Calculations on a (001) slab of NbTa₂C₃ (space group I4/mmm) (13.3 Å film) with DFT (PBEsol) yield a mean distance to the nearest neighbour of 2.169 Å, a distance between the film's outermost nuclei of 11.27 Å and a shortest distance between two atoms of 2.064 Å. Calculations on Al on the Si site (Al_Si) in WSiC₂ (space group R3m) (1 in 7) with DFT (r2SCAN) yield a density of states within about 0.4 eV of the Fermi level of 0.339 states/eV per atom. Calculations on B on the Ge site (B_Ge) in SnGeSi₆ (space group P4̄2m) (1 in 4) with DFT (PBE) yield a lattice constant a of 5.586 Å, a lattice constant c of 5.579 Å, a mean distance from the doped site to its 4 nearest neighbours of 2.089 Å and a change in volume per atom of -3.369 %. Calculations on Ni₄GeSi₃ (space group Pm) with r2SCAN+rVV10 yield a density of states within about 0.4 eV of the Fermi level of 0.284 states/eV per atom. With PBE+D3, we obtain for a (100) slab of SnPbOF₂ (space group Pmmn) (8.0 Å film) an ionization energy of 5.89 eV. With DFT (PBEsol), we obtain for B20 MnSi (space group P2₁3) a lattice constant a of 4.470 Å. Experimentally, MnSi (P213) has a = 4.559 Å (B20, polycrystal, XRD Rietveld refinement). With DFT (PBEsol), we obtain for SnZn₄SiO₈ (space group F4̄3m) a volume of 10.6 Å³/atom. Calculations on a (010) slab of Ni₂GeSi (space group Pmc2₁) (11.5 Å film) with DFT (PBEsol) yield a work function of 4.42 eV. With PBE+D3, we obtain for N substituting for O (next to 4 Zn) in MgCdZn2O4 (space group R3m) (under +0.75% of biaxial strain in the (0001) plane (on the ordered crystal's own axes), 6.25% N) a net spin moment of the cell of 1 μB and a largest spin moment on one atom of 0.481 μB. Calculations on GeSi₅N₈ (space group I4̄) with GFN1-xTB (tight binding) yield a computed widest gap near the Fermi level of 3.727 eV and a computed gap between filled and empty levels of 3.727 eV. With PET-OMat-S+D3(BJ) (machine-learned potential), we obtain for a neutral Sn-on-Ge antisite defect (Sn_Ge) (site 3 of 5) in Sn₃Ge₅ (space group P3m1) (32-atom cell, Sn-rich) a formation energy of 0.29 eV. With DFT (r2SCAN), we obtain for Cu substituting for Ru (next to 6 Pt and 6 Ru) in Ru2Pt (space group R32) (1 in 16) a lattice constant a of 4.723 Å, a lattice constant c of 13.12 Å, a mean distance from the doped site to its 12 nearest neighbours of 2.713 Å and a change in volume per atom of -0.303 %.